Simulation summary

Within PBE0-D3(BJ)/SMD//B3LYP-D4, B–O bond breaking by HF2⁻(aq) in the B(OH)2-OSi(OH)3 cluster model of borosilicate glass (no additional explicit H2O molecules, 1 mol/L etchant, associative route) (remark: this method missed its lab check; with so few waters the barrier may be far off) is found to have a ΔG‡(25 °C, largest rise from reactants or any earlier minimum) of 60.4 kJ mol⁻¹ and a log10 of the Eyring rate constant per bond (s⁻¹) at 25 °C and 1 M etchant of 2.2.
Within PBE0-D3(BJ)/SMD//B3LYP-D4, the aqueous cleavage of the Ge-Ge bond of Ge(GeH3)2(OH)-GeH3 (a cluster model of germanium) by OH⁻ with N(CH3)4⁺ (3 further explicit waters, etchant at 1 mol/L, its parts already together, direct path with no adduct) (remark: this method missed its lab check; ωB97M-V's barriers for Ge and SiGe are far above those from measured etch rates) is found to have a ΔG‡(25 °C, largest rise from reactants or any earlier minimum) of 76.3 kJ mol⁻¹ and a log10 of the per-bond transition state theory rate in s⁻¹ at 25 °C with 1 M preformed etchant complex of -0.6.
Y–O bond cleavage by F⁻ in the yttrium silicate cluster model Y(OH)2(H2O)-OSi(OH)3 in aqueous solution (alternative path (not the lowest found) with the incoming ligand adding to the metal first, 3 extra explicit waters, 1 M etchant) was studied in r2SCAN-D4/SMD//B3LYP-D4 (remark: this method missed its lab check; the vibrations don't confirm a saddle; the metal has fewer neighbors than in many solids, so may react far more easily than its film; the metal may hold too few waters; ωB97M-V's barriers on metals are below measured ones; forms with a further bridge, which can be much lower, were left out), where its ΔG‡(25 °C, largest rise from reactants or any earlier minimum) equals 29.6 kJ mol⁻¹.
the aqueous cleavage of the Si-Si bond of SiF-Si at a corner of a ten-atom cage cut from silicon and capped with H, as on a (111) face (a cluster model of silicon) by HF with H3O⁺ (3 further explicit waters, etchant at 1 mol/L, its parts already together, associative path) was studied in ωB97M-V/C-PCM//B3LYP-D4 (remark: this method missed its lab check), where its ΔG‡(25 °C, largest rise from reactants or any earlier minimum) equals 145.9 kJ mol⁻¹ and its log10 of the per-bond transition state theory rate in s⁻¹ at 25 °C with 1 M preformed etchant complex equals -12.8.
Within ωB97M-V/SMD//B3LYP-D4, GeH2(OH)–SiH3 + H2O (aqueous Ge–Si cleavage assisted by NH3, SiGe cluster model) (adduct-free direct pathway, 1 M etchant, 3 added explicit waters) (remark: this method missed its lab check; ωB97M-V's barriers for Ge and SiGe are far above those from measured etch rates) is found to have a ΔG‡(25 °C, largest rise from reactants or any earlier minimum) of 125.4 kJ mol⁻¹, a log10 of the Eyring rate constant per bond (s⁻¹) at 25 °C and 1 M etchant of -9.2 and a log10 of the bimolecular Eyring rate constant per bond (L mol⁻¹ s⁻¹, 25 °C, dilute limit) of -9.2.
Within ωB97M-V/SMD//B3LYP-D4, the aqueous cleavage of the In-Sb bond of In(OH)2(H2O)-SbH2 (a cluster model of InSb) by HBr (3 further explicit waters, etchant at 1 mol/L, its parts already together, a path on which the metal first binds the new group) (remark: this method missed its lab check; the metal has fewer neighbors than in many solids, so may react far more easily than its film; the metal may hold too few waters; ωB97M-V's barriers on metals are below measured ones) is found to have a ΔG‡(25 °C, largest rise from reactants or any earlier minimum) of 133.2 kJ mol⁻¹ and a log10 of the per-bond transition state theory rate in s⁻¹ at 25 °C with 1 M preformed etchant complex of -10.5.
the aqueous oxidation of the Si-Si bond of Si(SiH3)2(OH)-SiH3 (a cluster model of silicon) by H2O2 with H3O⁺ (3 further explicit waters, etchant at 1 mol/L, its parts already together, an alternative to the lowest path found, multistep oxidation) was studied in r2SCAN-D4/SMD//B3LYP-D4 (remark: this method missed its lab check), where its ΔG‡(25 °C, largest rise from reactants or any earlier minimum) equals 107.2 kJ mol⁻¹.
Within LC-ωPBE-D3(BJ)/SMD//B3LYP-D4, the aqueous cleavage of the Ge-Si bond of Ge(OH)2-Si on an edge of a ten-atom cage cut from silicon and capped with H, as on a (100) face, with Si elsewhere (a cluster model of SiGe) by HF (with 3 extra explicit water molecules and 1 M etchant, via an associative route) (remark: this method missed its lab check; ωB97M-V's barriers for Ge and SiGe are far above those from measured etch rates) is found to have a ΔG‡(25 °C, largest rise from reactants or any earlier minimum) of 149.4 kJ mol⁻¹ and a log10 of the Eyring rate constant per bond (s⁻¹) at 25 °C and 1 M etchant of -13.4.
Within r2SCAN-D4/SMD//B3LYP-D4, Ta–O bond cleavage in TaO(OH)2-OTaO(OH)2 (a cluster model of Ta2O5) by H3PO4 in aqueous solution (2 added explicit waters, c(etchant) = 1 mol/L, via initial addition of the new group to the metal) (remark: this method missed its lab check; a lower path may exist; the metal has fewer neighbors than in many solids, so may react far more easily than its film; the metal may hold too few waters; ωB97M-V's barriers on metals are below measured ones; forms with a further bridge, which can be much lower, were left out) is found to have a ΔG‡(25 °C, largest rise from reactants or any earlier minimum) of 71.3 kJ mol⁻¹ and a log10 of the Eyring rate constant per bond (s⁻¹) at 25 °C and 1 M etchant of 0.3.
NH3-assisted hydrolysis of the Si–O bond in the silicon oxynitride cluster model Si(NH2)(OH)2-OSiH3 in aqueous solution (3 additional explicit H₂O, etchant at 1 mol L⁻¹, alternative pathway (associative) rather than the lowest found) was studied in LC-ωPBE-D3(BJ)/SMD//B3LYP-D4 (remark: this method missed its lab check), where its ΔG‡(25 °C, largest rise from reactants or any earlier minimum) equals 63.8 kJ mol⁻¹.
Within r2SCAN-D4/SMD//B3LYP-D4, Si–N bond cleavage in the silicon nitride cluster model Si(NH2)2(OH)-NH2 by two HF molecules in aqueous solution (3 extra explicit water molecules, etchant 1 M with components pre-complexed, second non-lowest alternative, associative route) (remark: this method missed its lab check; ωB97M-V's Si-N barriers are far below those from measured etch rates) is found to have a ΔG‡(25 °C, largest rise from reactants or any earlier minimum) of 46.2 kJ mol⁻¹.
Within PBE0-D3(BJ)/SMD//B3LYP-D4, the aqueous oxidation of the Si-As bond of SiH2(OH)-AsH2 (a cluster model of arsenic-doped silicon) by H2O2 with HF (3 further explicit waters, etchant at 1 mol/L, its parts already together, an alternative to the lowest path found, multistep oxidation) (remark: this method missed its lab check) is found to have a ΔG‡(25 °C, largest rise from reactants or any earlier minimum) of 71.5 kJ mol⁻¹.
OH⁻-induced Si–C bond scission in Si(OH)3–CH3 (low-k OSG cluster model) in aqueous solution (with 6 extra explicit water molecules and 1 M etchant, via an associative route) was studied in r2SCAN-D4/SMD//B3LYP-D4 (remark: this method missed its lab check; B3LYP-D4 and ωB97M-V disagree, so the saddle may be misplaced), where its ΔG‡(25 °C, largest rise from reactants or any earlier minimum) equals 140.9 kJ mol⁻¹ and its log10 of the Eyring rate constant per bond (s⁻¹) at 25 °C and 1 M etchant equals -11.9.
Within r2SCAN-D4/SMD//B3LYP-D4, wet-chemical oxidation by aqueous ClO⁻ of the Si-H bond in SiF3-H (3 more waters included explicitly, 1 mol dm⁻³ etchant, oxidation proceeds stepwise) (remark: this method missed its lab check; only the oxidant's O transfer was searched, and its Cl transfer may be much faster) is found to have an overall free-energy barrier ΔG‡ (25 °C, largest climb from the reactants or any earlier minimum, even an off-pathway one) of 28.3 kJ mol⁻¹ and a log10 of the Eyring rate constant per bond (s⁻¹) at 25 °C and 1 M etchant of 7.8.
Within ωB97M-V/SMD//B3LYP-D4, the aqueous ScCl2(H2O)-OSc(OH)2(H2O) + OH⁻ reaction (Sc–O cleavage, Sc2O3 cluster model) (3 additional explicit water molecules, 1 M etchant, hydrolysis) (remark: this method missed its lab check; the metal has fewer neighbors than in many solids, so may react far more easily than its film; the metal may hold too few waters; ωB97M-V's barriers on metals are below measured ones; forms with a further bridge, which can be much lower, were left out) is found to have a ΔG‡(25 °C, largest rise from reactants or any earlier minimum) of 54.2 kJ mol⁻¹ and a log10 of the Eyring rate constant per bond (s⁻¹) at 25 °C and 1 M etchant of 3.3.
Within PBE0-D3(BJ)/SMD//B3LYP-D4, the aqueous cleavage of the Si-O bond of Si(OH)3-OB(OH)3⁻ (a cluster model of borosilicate glass) by H3PO4 with H3O⁺ (3 extra explicit water molecules, etchant 1 M with components pre-complexed, second non-lowest alternative, associative route) (remark: this method missed its lab check) is found to have a ΔG‡(25 °C, largest rise from reactants or any earlier minimum) of 58.6 kJ mol⁻¹.
Within ωB97M-V/C-PCM//B3LYP-D4, aqueous Si–O bond cleavage by H2O, assisted by H3PO4, in the low-k organosilicate model cluster Si(CH3)3-OH (with 3 extra explicit water molecules and 1 M etchant, via an associative route) (remark: this method missed its lab check) is found to have a ΔG‡(25 °C, largest rise from reactants or any earlier minimum) of 85.0 kJ mol⁻¹ and a log10 of the Eyring rate constant per bond (s⁻¹) at 25 °C and 1 M etchant of -2.1.
the aqueous oxidation of the Si-H bond of SiH(SiH3)2-H (a cluster model of silicon) by H2O2 with HF (3 further explicit waters, etchant at 1 mol/L, its parts already together, one-step oxidation) was studied in r2SCAN-D4/SMD//B3LYP-D4 (remark: this method missed its lab check; another saddle is lower in this method), where its ΔG‡(25 °C, largest rise from reactants or any earlier minimum) equals 103.6 kJ mol⁻¹ and its log10 of the per-bond transition state theory rate in s⁻¹ at 25 °C with 1 M preformed etchant complex equals -5.3.
the cleavage of the Si-N bond in Si(NH2)2(OH)-NH2 (Si3N4 cluster model) by aqueous HF in the presence of HCl (1 M pre-complexed etchant, +3 explicit H2O, associative route) was studied in r2SCAN-D4/SMD//B3LYP-D4 (remark: this method missed its lab check; ωB97M-V's Si-N barriers are far below those from measured etch rates), where its ΔG‡(25 °C, largest rise from reactants or any earlier minimum) equals 35.1 kJ mol⁻¹ and its log10 of the per-bond transition state theory rate in s⁻¹ at 25 °C with 1 M preformed etchant complex equals 6.6.
the aqueous cleavage of the Si-O bond of Si(OH)3-OSi(OH)2F (a cluster model of SiO2) by F⁻ (3 further explicit waters, etchant at 1 mol/L, associative path) was studied in ωB97M-V/C-PCM//B3LYP-D4 (remark: this method missed its lab check), where its ΔG‡(25 °C, largest rise from reactants or any earlier minimum) equals 46.4 kJ mol⁻¹ and its log10 of the Eyring rate constant per bond (s⁻¹) at 25 °C and 1 M etchant equals 4.7.
Within LC-ωPBE-D3(BJ)/SMD//B3LYP-D4, the breaking of the Sn-O bond in a cluster model of SnO2, Sn(OH)3-OSn(OH)3, on reaction with F⁻ in the aqueous phase (no further explicit waters, etchant at 1 mol/L, an alternative to the lowest path found, a path on which the metal first binds the new group) (remark: this method missed its lab check; the metal has fewer neighbors than in many solids, so may react far more easily than its film; the metal may hold too few waters; with so few waters the barrier may be far off; ωB97M-V's barriers on metals are below measured ones; forms with a further bridge, which can be much lower, were left out) is found to have a ΔG‡(25 °C, largest rise from reactants or any earlier minimum) of 112.5 kJ mol⁻¹.
Within r2SCAN-D4/SMD//B3LYP-D4, HF2⁻-induced Si–C bond scission in Si(OH)3–CH3 (low-k OSG cluster model) in aqueous solution (with 4 extra explicit water molecules and 1 M etchant, via an associative route) (remark: this method missed its lab check) is found to have a ΔG‡(25 °C, largest rise from reactants or any earlier minimum) of 138.7 kJ mol⁻¹ and a log10 of the Eyring rate constant per bond (s⁻¹) at 25 °C and 1 M etchant of -11.5.
F⁻ attack on SiH(SiH3)2–H (molecular model of silicon) in water with rupture of the Si–H bond (no additional explicit H2O molecules, 1 mol/L etchant, associative route) was studied in ωB97M-V/SMD//B3LYP-D4 (remark: this method missed its lab check; rough, as its top isn't a saddle; with so few waters the barrier may be far off), where its ΔG‡(25 °C, largest rise from reactants or any earlier minimum) equals 88.9 kJ mol⁻¹, its log10 of the Eyring rate constant per bond (s⁻¹) at 25 °C and 1 M etchant equals -2.8 and its log10 of the bimolecular Eyring rate constant per bond (L mol⁻¹ s⁻¹, 25 °C, dilute limit) equals 1.9.
Within ωB97M-V/SMD//B3LYP-D4, the aqueous wet-etch step breaking the Sb-O bond of Sb(OH)2-OSb(OH)2 with H3PO4 (cluster model of the native oxide of an III-V compound of Sb) (3 additional explicit H₂O, etchant at 1 mol L⁻¹, alternative pathway (associative) rather than the lowest found) (remark: this method missed its lab check; rough, as a constrained structure stands in for a saddle) is found to have a ΔG‡(25 °C, largest rise from reactants or any earlier minimum) of 31.9 kJ mol⁻¹.
Within DLPNO-CCSD(T)/CBS//B3LYP-D4 plus ωB97M-V/SMD solvation, the aqueous cleavage of the Si-P bond of SiH2(OH)-PH2 (a cluster model of phosphorus-doped silicon) by HF with H3O⁺ (1 M pre-complexed etchant, +3 explicit H2O, associative route) (remark: this method missed its lab check) is found to have a ΔG‡(25 °C, largest rise from reactants or any earlier minimum) of 60.1 kJ mol⁻¹ and a log10 of the per-bond transition state theory rate in s⁻¹ at 25 °C with 1 M preformed etchant complex of 2.3.
Within ωB97M-V/SMD//B3LYP-D4, the aqueous oxidation of the Si-H bond in SiH3-H by H2O2 with HF (microsolvated with 3 more H2O, 1 mol/L etchant, pre-formed etchant complex, alternative route, oxidation in several steps) (remark: this method missed its lab check) is found to have a ΔG‡(25 °C, largest rise from reactants or any earlier minimum) of 140.0 kJ mol⁻¹.
the aqueous cleavage of the Si-O bond of Si(CF3)(OH)2-OSiH3 (a cluster model of a low-k film or a silane's monolayer) by F⁻ (3 further explicit waters, etchant at 1 mol/L, associative path) was studied in LC-ωPBE-D3(BJ)/SMD//B3LYP-D4 (remark: this method missed its lab check), where its ΔG‡(25 °C, largest rise from reactants or any earlier minimum) equals 81.1 kJ mol⁻¹ and its log10 of the Eyring rate constant per bond (s⁻¹) at 25 °C and 1 M etchant equals -1.4.
Within ωB97M-V/SMD//B3LYP-D4, the cleavage of the Ti-O bond in Ti(OH)3-OSi(OH)3 (a model cluster for Ti silicate) by aqueous H3PO4 (alternative path (not the lowest found) with the incoming ligand adding to the metal first, 3 extra explicit waters, 1 M etchant) (remark: this method missed its lab check; the metal has fewer neighbors than in many solids, so may react far more easily than its film; the metal may hold too few waters; ωB97M-V's barriers on metals are below measured ones; forms with a further bridge, which can be much lower, were left out) is found to have a ΔG‡(25 °C, largest rise from reactants or any earlier minimum) of 49.5 kJ mol⁻¹.
wet-chemical oxidation by aqueous HO2⁻ of the Si-H bond in SiH2(OH)-H (3 more waters included explicitly, 1 mol dm⁻³ etchant, oxidation proceeds stepwise) was studied in LC-ωPBE-D3(BJ)/SMD//B3LYP-D4 (remark: this method missed its lab check), where its ΔG‡(25 °C, largest rise from reactants or any earlier minimum) equals 82.8 kJ mol⁻¹ and its log10 of the Eyring rate constant per bond (s⁻¹) at 25 °C and 1 M etchant equals -1.7.
Within PBE0-D3(BJ)/SMD//B3LYP-D4, GeH(OH)2–SiH3 + H2O (aqueous Ge–Si cleavage assisted by NH3, SiGe cluster model) (with 3 extra explicit water molecules and 1 M etchant, via an associative route) (remark: this method missed its lab check; ωB97M-V's barriers for Ge and SiGe are far above those from measured etch rates) is found to have a ΔG‡(25 °C, largest rise from reactants or any earlier minimum) of 114.0 kJ mol⁻¹ and a log10 of the Eyring rate constant per bond (s⁻¹) at 25 °C and 1 M etchant of -7.2.
Within r2SCAN-D4/SMD//B3LYP-D4, the reaction of Si(OSiH3)F2–OSiH3 (model compound for SiO2) with H3PO4 and the H3O⁺ ion that cleaves the Si–O linkage in water (1 M pre-complexed etchant, +3 explicit H2O, associative route) (remark: this method missed its lab check) is found to have a ΔG‡(25 °C, largest rise from reactants or any earlier minimum) of 70.6 kJ mol⁻¹ and a log10 of the per-bond transition state theory rate in s⁻¹ at 25 °C with 1 M preformed etchant complex of 0.4.
Within r2SCAN-D4/SMD//B3LYP-D4, the wet chemical oxidation of the Ge-Si bond in SiGe (cluster model Ge(SiH3)(OH)2-SiH3) by HO2⁻ in water (no further explicit waters, etchant at 1 mol/L, an alternative to the lowest path found, multistep oxidation) (remark: this method missed its lab check; with so few waters the barrier may be far off; ωB97M-V's barriers for Ge and SiGe are far above those from measured etch rates) is found to have a ΔG‡(25 °C, largest rise from reactants or any earlier minimum) of 9.9 kJ mol⁻¹.